DFT results

Si₂Ti (Cmcm), (1 0 0) slab, C49 structure, axes a < c < b, 15.9 Å slab, relaxed in the 1×1 cell, a cut that shares one atomic plane's atoms between the two sides, with 1 Ti and 1 Si per cell outermost on one side and 1 Ti and 3 Si per cell on the other, on the side cut with 1 Ti and 1 Si per cell outermost, for the Si atom 1.52 Å below the outermost atom / r2SCAN (remark: r2SCAN probably overstates the clean faces' magnetism) / outward displacement from the bulk site 0.18 Å / lateral displacement from the bulk site 0.11 Å / Bader charge -0.42 e / shortest Si-Si distance 2.373 Å / atomic magnetic moment 0.00 μB
breaking of the silicon-silicon bond in SiH(SiH₃)₂-SiH₃ (a molecular model of silicon) by HF under aqueous conditions, no further explicit waters, etchant at 1 mol/L, direct path with no adduct / ωB97M-V/SMD//B3LYP-D4 (remark: this method missed its lab check) / Gibbs energy barrier at 25 °C (largest rise from the reactants or any minimum reached first) 187.6 kJ/mol / log10 of the Eyring rate per bond in s⁻¹ (25 °C, 1 mol/L of etchant) -20.1 / log10 of the second-order Eyring rate constant per bond in L mol⁻¹ s⁻¹ (25 °C, dilute limit) -20.1
amorphous In-Ga-Zn oxide (In:Ga:Zn = 2:1:3), O atom (bonded to 2 In and 2 Zn; 3.78 Å from the defect) at an O vacancy holding one H (charge +1; as H on metal; the missing O was bonded to 2 In and 2 Zn; nearest metals Zn at 1.8 Å, In at 2.0 Å, In at 2.5 Å, Zn at 2.7 Å and In at 3.5 Å) / r2SCAN (remark: not checked against measurements; a learned potential made the glass; without the cell's charged background, about 0.2 eV higher per unit of positive charge; with the core hole its sign may differ) / initial-state O 1s binding-energy shift (relative to its element's mean in the defect-free film) 0.93 eV / initial-state O 1s binding-energy shift (relative to the same atom without the defect) 0.09 eV
monoclinic O₂Zr (P2₁/c), F–Nb complex (Fᵢ–Nb_Zr), charge -1, spin 1/2, about C1 symmetry, nucleus: Zr with 7 O at 2.06 to 2.24 Å, 3.42 Å from the atom with the most spin / r2SCAN on HSE06 geometries (remark: hardly checked against measurements for such a metal; the isotropic part lacks core polarization; in a test radical the isotropic part was over 25% off the all-electron value) / axial ⁹¹Zr hyperfine coupling b (A∥ = a + 2b) 0.51 MHz
single manganese adatom at the B-type step edge, with its triangular microfacet, on silver (111) / transition-state theory on PBEsol with r2SCAN+rVV10's prefactor (remark: the same calculation in r2SCAN+rVV10 missed its lab check on barriers) / rate per path of descending the step by a hop (25 °C) 26000 s⁻¹ / rate per path of descending the step by a hop (100 °C) 990000 s⁻¹ / rate per path of descending the step by a hop (250 °C) 6.3e+07 s⁻¹ / rate per path of descending the step by a hop (400 °C) 6.3e+08 s⁻¹
clean β-Si₃N₄(101̄0) surface, surface N atom (bonded to 4 Si; 1.9 Å below the adsorbate-free surface's top heavy atom) beside intact adsorbed Hf(NMe2)4, coverage 0.76 per nm² / r2SCAN+rVV10 (remark: at best metastable, as a reacted form is lower; a bond of the surface opens) / shortest bond length N-Si 1.82 Å / longest bond length N-Si 2.07 Å
LiF (Fm-3m), cleavage on the (111) plane, cut between atomic planes 1.15 Å apart, with Li outermost on one side and F on the other / r2SCAN / density of broken bonds 43.5 per nm² / longitudinal elastic stiffness along the plane's normal 176 GPa
a-InGaZnO₄ model prepared by cooling at 270 K/ps, O atom (neighbours Ga at 1.86 Å (which has 4 O), Zn at 1.96 Å (5 O), In at 2.22 Å (6 O), In at 2.30 Å (5 O); 1.55 Å from the defect) at an O vacancy (charge +2; the missing O was bonded to 3 In and 1 Zn; nearest metals In at 1.8 Å, Zn at 2.2 Å, In at 2.4 Å, In at 2.6 Å and Zn at 3.3 Å) / r2SCAN with half a core hole (remark: such values missed their lab check; a learned potential made the glass; includes a lasting rearrangement of the glass) / shift of the onset of the O K-edge absorption (relative to the same atom without the defect) 0.32 eV / shift of the centroid of the O K-edge absorption (relative to the same atom without the defect) 0.10 eV
c-In₂O₃, Hg dopant on an In site, on the In site with 6 O neighbours at a mean 2.19 Å, net spin 1 μB at charge 0 and 0 μB at charge -1 / HSE06 / transition level above valence band (0/-1) 1.54 eV / transition level below conduction band (0/-1) 1.06 eV
HCl-covered 4H-SiC(112̄0) (11.2 HCl per nm², starting from the bare surface), 1.07 nm² cell / r2SCAN+rVV10 (remark: a rebuilt layer, which a real surface needn't reach) / number of broken back bonds in the cell 4
silicon (100) surface in the 2×1 reconstruction with one fluorine atom at each end of every dimer, etch step (*Ge)2(*GeF)SiF + F2(g) → (*Ge)(*GeF)SiF2 + *GeF (F2 breaking the Si-Ge back bond; Ge in place of three of the site's Si neighbours), 1.18 nm² cell / RPBE//r2SCAN+rVV10 (remark: not checked against measurements) / reaction energy (from the separated reactants to the product) -5.56 eV
cubic BAs (F-43m), vacancy of As, net spin 0 μB at charge +1 and 1 μB at charge 0 / DD-r2SCAN (remark: the same atoms are lower as another defect; such barriers missed their lab check, and real ones can be far lower) / classical capture barrier from the configuration-coordinate curves (hole capture at charge 0) 1.46 eV / Marcus capture barrier (hole capture at charge 0) 1.57 eV
La₂O₃(0001) (hexagonal, hydroxylated, 10.0 OH/nm²), surface O atom (bonded to H and 3 La, and to Zr of the adsorbate; donating an H bond to O; 0.1 Å below the adsorbate-free surface's top heavy atom) beside the adsorbed product of the step O-Zr(NMe2)3* + H2O → O-Zr(NMe2)2(OH)* + HNMe2 (earlier: Zr(NMe2)4 binds at O-H and loses NMe2 as HNMe2), coverage 0.83 per nm² / PBEsol ΔSCF on r2SCAN+rVV10 geometries (remark: its lab check passed, but had no case like this; one of several forms of this termination; the surface is metastable, as it has a lower form; the substrate's O line converged slowly; the product may have lower forms; a little less sure, as it converged slowly) / core-level O 1s binding-energy shift (relative to the substrate's own line) 1.81 eV
the reaction N2H4* → NH2NH* + H* on Rh(211) precovered with 1.7 (Cp) per nm², 1.78 nm² cell / harmonic transition-state theory on optB88-vdW//rev-vdW-DF2 (remark: the same calculation in rev-vdW-DF2 missed its lab check on clean surfaces' barriers; the search may have missed a lower arrangement of the layer; any barrier to entering the layer is left out) / log10 of the reaction probability per collision from the gas (300 °C, if the layer doesn't block it) 0.0
the reaction SiH2I2* → SiHI2* + H* on Si-terminated IrSi(011) (axes b < a < c) precovered with 7.6 Si per nm², 1.57 nm² cell / r2SCAN+rVV10//rev-vdW-DF2 (remark: the same calculation in rev-vdW-DF2 missed its lab check on clean surfaces' barriers; it binds differently on the clean surface) / energy of the transition state less that on the clean surface, both relative to the gas 0.37 eV
H diffusion along the coincidence interface of Cu(111) with β-Si3N4(0001), matched at 9:1 surface cells, rotated by 0°, Si3N4 strained by -0.3% and -0.3% / PBEsol (remark: the same calculation in r2SCAN missed its lab check; an idealized interface) / energy of the substitutional H above the most stable state of H there 0.77 eV / energy of the interstitial H above the most stable state of H there 0.00 eV
cleavage of the Si–Ge bond by aqueous F⁻ in the Si(GeH₃)(OH)₂-GeH₃ cluster model of SiGe, 2 further explicit waters, etchant at 1 mol/L, associative path / ωB97M-V/SMD//B3LYP-D4 (remark: this method missed its lab check; ωB97M-V's barriers for Ge and SiGe are far above those from measured etch rates) / Gibbs energy barrier at 25 °C (largest rise from the reactants or any minimum reached first) 18.7 kJ/mol / log10 of the Eyring rate per bond in s⁻¹ (25 °C, 1 mol/L of etchant) 9.5 / log10 of the second-order Eyring rate constant per bond in L mol⁻¹ s⁻¹ (25 °C, dilute limit) 9.5
BAs:Te (F-43m, [Te] = 2.3×10²¹ cm⁻³, 6.25% of the As sublattice), periodic array of neutral dopants, at the undoped r2SCAN lattice, no spin-orbit coupling / HSE06 on r2SCAN geometries (remark: not checked against measurements) / shift of the valence band edge on doping (aligned at the host's cores) -0.098 eV / spectral weight kept by the valence band edge 99 % / share of the valence band edge on Te 4.4 % / shift of the conduction band edge on doping (aligned at the host's cores) -0.211 eV / spectral weight kept by the conduction band edge 99 % / share of the conduction band edge on Te 9.5 %
amorphous In-Ga-O with In:Ga = 1:5, O atom (neighbours Ga at 1.83 Å (which has 4 O), Ga at 1.84 Å (4 O), Ga at 1.95 Å (5 O)), defect-free, quenched sample 7, 1 eV broadening, energy scale calibrated to ZnO's measured peak / LAK with a full core hole on r2SCAN geometries (remark: such values missed their lab check; a learned potential made the glass) / onset of the O K-edge absorption (where the cross-section reaches 0.25 Mb) 532.81 eV / centroid of the O K-edge absorption (over 528 to 548 eV) 539.18 eV / peak energy of the O K-edge absorption (1st of 3 peaks) 534.3 eV / peak energy of the O K-edge absorption (2nd of 3 peaks) 539.7 eV / peak energy of the O K-edge absorption (3rd of 3 peaks) 544.6 eV
hydroxylated monoclinic HfO2(-111), with 2.3 terminal OH and 2.3 bridging OH per nm², reaction O-H* + GaCl3 → O-GaCl2* + HCl (first ligand exchange), 1.31 nm² cell / HSE06-D3(BJ)//r2SCAN+rVV10 (remark: r2SCAN+rVV10 missed its lab check on barriers; a higher saddle may lie on the way) / activation barrier (from the adsorbed state) 1.35 eV / transition-state energy (relative to the separated reactants) -1.47 eV / reverse barrier (from an intermediate) 0.86 eV / overall barrier (largest rise from any state to a later one, desorption included) 1.41 eV
interstitial Co in amorphous BN with sp²-hybridized bonding, mean over cells' lowest sites / r2SCAN (remark: not checked against measurements; the glass is a bond-switching model) / transition level above valence band (+2/+1) 0.61 eV
AlN, K dopant on an Al site, charge -1, spin 1/2, about Cs symmetry, nucleus: Al with 4 N at 1.88 to 1.90 Å, 3.2 Å from the atom with the most spin, mean of 2 alike / DD-PBE0 on HSE06 geometries / quadrupole coupling eQVzz/h of ²⁷Al 2.26 MHz / net spin on the atom (in its Voronoi cell) -0.001 electrons
the reaction Si3H8* + Cl* → SiH3SiH2SiH2* + HCl* on Si-terminated Mo3Si(110) precovered with 8.9 Cl per nm², 1.35 nm² cell / harmonic transition-state theory on optB88-vdW//rev-vdW-DF2 (remark: the same calculation in rev-vdW-DF2 missed its lab check on clean surfaces' barriers; the layer rearranges into a higher form than its reference, and a lower one may exist; the barrier may be too high, as the path starts above the reactants' lowest state) / log10 of the forward rate constant in s⁻¹ (200 °C, per site at unit coverages) -29.5 / log10 of the forward rate constant in s⁻¹ (300 °C, per site at unit coverages) -22.6 / log10 of the forward rate constant in s⁻¹ (400 °C, per site at unit coverages) -17.8
reaction 8/3 Ti(CH3)Cl3(g) + 8/3 [Al(CH3)2Cl]2(g) → TiAl2(s) + 5/3 TiCl4(g) + 10/3 Al(CH3)Cl2(g) + 10 CH3(g) / rev-vdW-DF2 (remark: this method missed its lab check, putting depositions too far uphill) / electronic reaction energy 20.64 eV / reaction free energy with each gas at 1 bar (200 °C) 13.03 eV / reaction free energy with each gas at 1 bar (300 °C) 11.65 eV / reaction free energy with each gas at 1 bar (400 °C) 10.30 eV
amorphous In-Zn oxide (In:Zn = 1:2), O atom (neighbours Zn at 2.01 Å (which has 4 O), Zn at 2.03 Å (5 O), In at 2.05 Å (4 O), In at 2.25 Å (4 O); 2.44 Å from the defect) at an O vacancy (charge 0; the missing O was bonded to 4 In; nearest metals In at 1.7 Å, In at 1.8 Å, In at 2.5 Å, Zn at 2.9 Å and In at 2.9 Å), 1 eV broadening, energy scale calibrated to ZnO's measured peak / LAK with a full core hole on r2SCAN geometries (remark: such values missed their lab check; a learned potential made the glass; includes a lasting rearrangement of the glass) / onset of the O K-edge absorption (where the cross-section reaches 0.25 Mb) 530.99 eV / centroid of the O K-edge absorption (over 528 to 548 eV) 538.59 eV / peak energy of the O K-edge absorption (1st of 4 peaks) 531.9 eV / peak energy of the O K-edge absorption (2nd of 4 peaks) 534.4 eV / peak energy of the O K-edge absorption (3rd of 4 peaks) 537.6 eV / peak energy of the O K-edge absorption (4th of 4 peaks) 541.6 eV
uncovered MgO(100), band of the antisymmetric deformation of CH3 bonded to N (mixed with the antisymmetric deformation of CH3 bonded to Si; 4 modes per cell) at the reacting site after the step SiMe3(NMe2) → SiMe3* + NMe2*, 1.4 nm² cell / r2SCAN+rVV10 (remark: such values missed their lab check in r2SCAN+rVV10; the product may have lower forms) / harmonic wavenumber of the band's lowest mode 1461 cm-1 / harmonic wavenumber of the band's highest mode 1503 cm-1
bare GaAs(110), surface Ga atom (bonded to 3 As, and to O of the adsorbate; 0.5 Å below the adsorbate-free surface's top heavy atom; one of 2 alike) beside intact adsorbed Si(OEt)4, coverage 0.74 per nm² / HSE06 ΔSCF on r2SCAN+rVV10 geometries (remark: its lab check passed, but had no case like this; its calibration, in a metal, may not carry over) / core-level Ga 2p3/2 binding energy (from the vacuum level of the adsorbate-free surface, calibrated to one measured line) 1122.12 eV
CH₃CH₂I* → CH₂CH₂I* + H* on EtCp-precovered Ir(111) (1.9 EtCp/nm²), 1.61 nm² cell / harmonic transition-state theory on rev-vdW-DF2 (remark: this method missed its lab check on clean surfaces' barriers; any barrier to entering the layer is left out; further bonds break past the saddle) / log10 of the reaction probability per collision from the gas (300 °C, if the layer doesn't block it) 0.0
monoclinic Ga₂O₃, Sn–Mg complex (Sn_Ga–Mg_Ga), charge +1, spin 1/2, on the Ga site with 6 O at a mean 2.00 Å and the Ga site with 6 O at a mean 2.00 Å, about C1 symmetry, nucleus: O with 2 Ga at 1.92 to 2.09 Å and 1 Mg at 2.12 Å, with the most spin / DD-PBE0 on HSE06 geometries / isotropic ¹⁷O hyperfine coupling a -53.9 MHz / axial ¹⁷O hyperfine coupling b (A∥ = a + 2b) -131 MHz / quadrupole coupling eQVzz/h of ¹⁷O -14.3 MHz / net spin on the atom (in its Voronoi cell) 0.886 electrons
the reaction cyclo[CCH2CHCHCHCHCH2CH]* → cyclo[CCCH2CHCHCHCHCH2]* + H* on Al/Cu-terminated θ-CuAl2(101) / rev-vdW-DF2 (remark: not checked against measurements; the surface itself rearranges) / reaction energy (each species adsorbed separately) 0.38 eV
ordered Ga₀.₇₅Al₀.₂₅P (P4̄3m), Fe dopant on a Ga site, an ordered alloy / r2SCAN / unpaired electrons (charge 0) 5 / unpaired electrons (charge -1) 4 / unpaired electrons (charge -2) 3 / local moment on the Fe atom (charge 0, in its PAW sphere) 3.59 μB / local moment on the Fe atom (charge -1, in its PAW sphere) 3.22 μB / local moment on the Fe atom (charge -2, in its PAW sphere) 2.54 μB
free-standing (101) slab of tetragonal (P42/nmc) Hf₀.₅Zr₀.₅O₂ with 6 cation layers, indexed on a 3.6 × 3.6 × 5.2 Å cell, Hf and Zr in alternate planes, bare, doped with 1 Y for Hf and 1 interstitial H per 45 Å² cell, dopants in the outermost cation layer / one-shot HSE06 on r2SCAN+rVV10 orbitals and geometries (remark: the same calculation in r2SCAN+rVV10 missed its lab check; the doped film is only metastable with the dopants in the middle) / segregation energy from the film's middle (negative if favorable) -2.250 eV per Y